MoZn6 (Fm-3m), Au_Zn, sublattice concentration 1/24
functional: PET-OMAD-S (machine-learned potential)
substitutional energy: 0.18 eV

rock-salt NdP, La_Nd, sublattice concentration 1/16
functional: r2SCAN
remark: doubtful
substitutional energy: -0.02 eV

ordered GeS0.125Se0.875 (Pm), As_Se (site 3 of 5), sublattice concentration 1/14
functional: PET-OMAD-S (machine-learned potential)
remark: doubtful: it includes the strain energy of another functional's geometry
substitutional energy: 0.79 eV

wurtzite InAs (P63mc), Se_In, sublattice concentration 1/18
functional: r2SCAN+rVV10
remark: doubtful
substitutional energy: 2.86 eV

Ta2NbW3 (C2/m), Hf substituting for Ta (site 2 of 3), 1 in 12
functional: r2SCAN+SOC
remark: doubtful: it includes the strain energy of another functional's geometry
substitutional energy: 0.79 eV

Ti2NbIn (Fm-3m), Zn_In, sublattice concentration 1/8
functional: HSE06
substitutional energy: 0.55 eV

Co2Al5 (P63/mmc), As_Co (12-fold site), sublattice concentration 1/8
functional: PBEsol
substitutional energy: 3.03 eV

chalcopyrite AgAlSe2, Sb_Se, sublattice concentration 1/16
functional: BLYP
remark: doubtful: it includes the strain energy of another functional's geometry
substitutional energy: 2.01 eV

BaPd2InAl (Cmme), La_Ba, sublattice concentration 1/6
functional: r2SCAN
substitutional energy: -0.67 eV

ordered KTe0.5Se1.5 (P21/c), Sb_Se (site 3 of 3), sublattice concentration 1/12
functional: rVV10
remark: doubtful: it includes the strain energy of another functional's geometry
substitutional energy: 0.61 eV

HfPtSi (Pnma), Ga_Si, sublattice concentration 1/8
functional: MACE-MPA-0 (machine-learned potential)
substitutional energy: 0.64 eV

beta-As2Te3, B_Te (6-fold site), sublattice concentration 1/21
functional: rVV10
substitutional energy: 2.64 eV

ilmenite-type NiTiO3, Al_Ti, sublattice concentration 1/8
functional: TM
remark: not the ground state; doubtful: it includes the strain energy of another functional's geometry
substitutional energy: 1.94 eV

ordered AlP0.2Sb0.8 (Cm), S_P, sublattice concentration 1/5
functional: LDA
remark: doubtful: it includes the strain energy of another functional's geometry
substitutional energy: -0.04 eV

Y6AsN2S2 (C2/m), Sc substituting for Y (site 1 of 2), 1 in 24
functional: PBEsol
substitutional energy: 0.24 eV

AgZnPS4 (I-4), Si_P, sublattice concentration 1/5
functional: mBEEF
remark: doubtful: it includes the strain energy of another functional's geometry
substitutional energy: -0.40 eV